{"compound": "H-loss channel forming CHFBr⁻ in DEA to gaseous CH2FBr", "method": "r2SCAN-D4//ωB97X-D3(BJ)", "remark": "not checked against measurements", "0 K thermochemical threshold energy [eV]": 2.79}
{"compound": "tungsten hemicarbide", "space_group": "P-31m", "system": "vacancy-mediated Ti diffusion, substituting for W, as a complex with a vacant W site", "method": "r2SCAN", "remark": "not checked against measurements; activation energies built on it missed their lab check", "migration energy along [001] [eV]": 3.06, "upper bound on the migration barrier for three-dimensional diffusion [eV]": 3.17, "energy of the highest solute–vacancy exchange transition state above the lowest-energy solute–vacancy pair [eV]": 2.10}
{"compound": "columbium", "space_group": "Im-3m", "system": "isolated [111] nanowire with a diameter of 0.57 nm, made, 4-atom repeat unit", "method": "r2SCAN", "remark": "magnetic here, unlike the bulk, perhaps spuriously", "mean bond-length relaxation (d_relaxed − d_ideal)/d_ideal from the ideal cut [%]": -4.6, "largest center-to-center distance between atoms across the nanowire [Å]": 4.1}
{"compound": "aqueous cleavage of the Sn-O bond of Sn(CH3)(OH)2-OSn(OH)2CH3 (a cluster model of a tin-oxo resist) by oxalic acid", "system": "with 3 extra explicit water molecules and 1 M etchant, route where the new group first attaches to the metal", "method": "ωB97M-V/C-PCM//B3LYP-D4", "remark": "this method missed its lab check; includes the metal's uptake of water; the metal may hold too few waters; forms with a further bridge, which can be much lower, were left out", "ΔGRC relative to isolated reactants (T = 25 °C) [kJ/mol]": 8.3, "Gibbs free energy of the first intermediate (bond intact, new non-water ligand on the metal) relative to the separated reactants at 25 °C [kJ/mol]": -24.2, "G_rel(TS2) at 25 °C (Sn–O bond making, isolated reactants = 0) [kJ/mol]": -5.1, "Gibbs free energy of the second intermediate (bond intact, new non-water ligand on the metal) relative to the separated reactants at 25 °C [kJ/mol]": -71.5, "G(TS3, 2 H transfers) − ΣG(isolated reactants) at 25 °C [kJ/mol]": -45.8, "Gibbs energy ΔG at 25 °C of the third intermediate referenced to the separated reactants (uncleaved bond, new ligand other than water at the metal centre) [kJ/mol]": -67.9}